Calculated properties

We ran DFT-HSE06 on Cr2Ga2Se3S3 in Cm and found that its largest spin moment on one atom is 3.113 μB.
We ran DFT-r2SCAN on a Pd substitutional on Rh (Pd_{Rh}) in AgRhF4 (silver rhodium fluoride) in Cmmm (x_Pd = 12.5%) and found that its net spin moment of the cell is 1 μB and its largest spin moment on one atom is 0.813 μB.
When the (100) surface of Fe7Ni3 in C2/m (12.6 Å film) is calculated with DFT-HSE06 (remark: doubtful: it includes the strain energy of another functional's geometry), the surface energy is 1.91 J/m2.
When a neutral Cs vacancy in Cs2NbOCl5 in I4mm (36-atom cell) is calculated with DFT-r2SCAN, the net spin moment of the cell is 1 μB and the largest spin moment on one atom is 0.218 μB.